Within SevenNet-l3i5 (machine-learned potential), Nb4CoAs (P4/mcc) is found to have an elastic constant C44 of 35.09 GPa, a Poisson's ratio (Hill average) of 0.437, a longitudinal speed of sound in a polycrystal of 5.428 km/s, a transverse speed of sound in a polycrystal of 1.821 km/s and an elastic Debye temperature of 241.4 K.
WRhCo2 (Amm2) was studied in GGA-PBEsol, where its density of states within about 0.4 eV of the Fermi level equals 0.779 states/eV per atom, its spin polarisation near the Fermi level equals -4.11 % and its largest spin moment on one atom equals 0.492 μB.
Within PET-OMat-S (machine-learned potential), a neutral vacancy on the As sublattice (site 1 of 2) in La6GeAs3S2 (P-1) (supercell size: 36 atoms, reference: pure elements) is found to have a defect formation energy of 3.36 eV.
Within HISS, a neutral Co vacancy in MoCoGa (I4mm) (27-atom cell) is found to have a density of states within about 0.4 eV of the Fermi level of 0.353 states/eV per atom, a spin polarisation near the Fermi level of -29.96 % and a largest spin moment on one atom of 1.741 μB.
Zn substituting for In (site 1 of 2) in In2Al4N3P3 (P1) (1 out of 4) was studied in r²SCAN, where its substitution energy equals -1.28 eV.
Within TM, Cd substituting for Na in sodium tetrachlorogallate (P2_12_12_1) (1 out of 4) (remark: doubtful: it includes the strain energy of another functional's geometry) is found to have a substitution energy of 3.58 eV.
Within vdW-DF2, a thin (110)-oriented layer of AgIn5 (~9 Å thick) (remark: doubtful) is found to have a density of states within about 0.2 eV of the Fermi level of 0.455 states/eV per atom.
The (100) surface of Pd2Au5Ag2 (C2/m) (8.5 Å thin film) was studied in HISS (remark: doubtful: it includes the strain energy of another functional's geometry), where its surface energy equals 1.22 J/m2.
An atomically thin sheet of silicon diselenide (P-4m2) (number of layers: 1) was studied in DFT-LDA, where its electron affinity equals 3.62 eV.
Within HSE12s, Hf2TiTaS2Te5Se (Pm) is found to have a density of states within about 0.4 eV of the Fermi level of 0.347 states/eV per atom.
The (100) surface of LaYCrN4 (P2_1/m) (10.5 Å thin film) was studied in HSE, where its computed band gap equals 2.09 eV.
A neutral vacancy on the Se sublattice (site 3 of 7) in Sn3GeSSe7 (P3m1) (cell size N_atoms = 48) was studied in HSE06+D3(BJ), where its computed widest gap near the Fermi level equals 0.560 eV and its computed gap between filled and empty levels equals 0.000 eV.
The (110) surface of MgSc5Pt4 (P4/mmm) (9.4 Å thin film) was studied in r²SCAN+SOC (remark: doubtful), where its density of states within about 0.2 eV of the Fermi level equals 0.599 states/eV per atom.
An atomically thin sheet of USb2O6 (C2/m) (N = 2 layers) was studied in r²SCAN+rVV10+SOC, where its ionization energy equals 6.22 eV.
Within r²SCAN, Mg substituting for In in LaCuIn (P31m) (1 out of 9) is found to have a substitution energy of 0.79 eV.
Within PET-OMat-S (machine-learned potential), Ga substituting for Al in Cu2ZnAlSe4 (I-42m) (1 out of 4) is found to have a substitution energy of 0.61 eV.